With LDA, we obtain for Ag7Al (Pmmm) (remark: doubtful: it includes the strain energy of another functional's geometry) a ΔHf of -0.02 eV atom⁻¹.

With PET-MAD-S 1.6 (machine-learned potential), we obtain for Sn3MgC4N8 (R-3m, No. 166) a ΔHf of -0.03 eV atom⁻¹.

With PBEsol, we obtain for Ag3Ni4Co (P4mm, No. 99) a ΔHf of 0.21 eV atom⁻¹.

Calculations on Al5CoPt4 (P4/mmm, No. 123) with PBEsol yield a ΔHf of -0.86 eV atom⁻¹.

Calculations on Al4Pt3CoNb4 (Pm, No. 6) with PBEsol yield a ΔHf of -0.57 eV atom⁻¹.

With PBEsol, we obtain for MoZrCN (P4mm) a ΔHf of -0.76 eV atom⁻¹.

Calculations on RhCuF6 (P-31c, No. 163) with r2SCAN yield a ΔHf of -1.78 eV atom⁻¹.

With r2SCAN, we obtain for TaBaNO2 (P4/mmm, No. 123) a ΔHf of -2.62 eV atom⁻¹.

With r2SCAN+SOC, we obtain for CdCa5 (C2/m, No. 12) a ΔHf of -0.10 eV atom⁻¹.

With LDA, we obtain for Ga7P2As4Sb (R3m, No. 160) (remark: doubtful: it includes the strain energy of another functional's geometry) a ΔHf of -0.30 eV atom⁻¹.

With PET-OMAD-S (machine-learned potential), we obtain for PtPd2Sc3Li3Si3 (Imm2, No. 44) a ΔHf of -0.83 eV atom⁻¹.

Calculations on Sn4Fe (P4/mcc, No. 124) with PET-OMat-S (machine-learned potential) (remark: doubtful: it relaxed to a cell whose proportions differ from the given one's by over 8%) yield a ΔHf of 0.03 eV atom⁻¹.

With r2SCAN, we obtain for SnAlPd (R3m, No. 160) a ΔHf of -0.22 eV atom⁻¹.

Calculations on Sn2CuSrGe (I4mm, No. 107) with r2SCAN+rVV10 yield a ΔHf of -0.36 eV atom⁻¹.

With SevenNet-l3i5 (machine-learned potential), we obtain for Ag3KF6 (Cmmm, No. 65) a ΔHf of -1.52 eV atom⁻¹.

With r2SCAN, we obtain for SnZr5Si2 (I4/mcm, No. 140) a ΔHf of -0.80 eV atom⁻¹.

With r2SCAN, we obtain for BaSrMg5Ag5 (Pmmm) a ΔHf of -0.20 eV atom⁻¹.

With r2SCAN-L, we obtain for HgPtF6 (R-3) (remark: doubtful: it includes the strain energy of another functional's geometry) a ΔHf of -1.48 eV atom⁻¹.

With HSE06, we obtain for Hg2SnSTe2 (P3m1, No. 156) (remark: doubtful: it includes the strain energy of another functional's geometry) a ΔHf of -0.22 eV atom⁻¹.

Calculations on ZnTl2S2 (Ibam, No. 72) with revTPSS (remark: doubtful: it includes the strain energy of another functional's geometry) yield a ΔHf of -0.43 eV atom⁻¹.

With r2SCAN, we obtain for Fe3Ge (Pm-3n, No. 223) a ΔHf of -0.08 eV atom⁻¹.

Calculations on Fe2CuInSe4 (I-42m, No. 121) with OFR2 (remark: doubtful: it includes the strain energy of another functional's geometry) yield a ΔHf of -0.30 eV atom⁻¹.

Calculations on Ru5HfSi4 (P4/mmm, No. 123) with MACE-MPA-0 (machine-learned potential) yield a ΔHf of -0.66 eV atom⁻¹.

Calculations on Ag2SiS3 (Cc) with PET-OMat-S (machine-learned potential) yield a ΔHf of -0.37 eV atom⁻¹.

Calculations on La9Fe2Sn3 (P-3m1) with r2SCAN yield a ΔHf of -0.43 eV atom⁻¹.

With PBEsol, we obtain for In6N2P3As (P3m1, No. 156) a ΔHf of 0.02 eV atom⁻¹.

With PBEsol, we obtain for Ag2Ge3 (P6_3/mmc, No. 194) a ΔHf of 0.22 eV atom⁻¹.

Calculations on ordered ZnSe0.125Te0.875 (R3m, No. 160) with PBEsol yield a ΔHf of -0.42 eV atom⁻¹.

Calculations on Cr2PbSrO8 (I-4m2, No. 119) with WC (remark: doubtful: it includes the strain energy of another functional's geometry) yield a ΔHf of -2.06 eV atom⁻¹.

With PBEsol, we obtain for Hg6S2Se3Te (Pm, No. 6) a ΔHf of -0.17 eV atom⁻¹.

Calculations on IrCa3O6 (Fm-3m, No. 225) with r2SCAN yield a ΔHf of -2.12 eV atom⁻¹.

With RPA@r2SCAN, we obtain for V2B (I4/mcm, No. 140) a ΔHf of -0.57 eV atom⁻¹.